crystal, symmetry, case, method, remark, density of states within about 0.2 eV of the Fermi level [states/eV per atom]
BaSr₂Zn, "P4mm, #99", "(110)-oriented surface, 11.4 Å slab", r²SCAN+SOC, doubtful, 1.233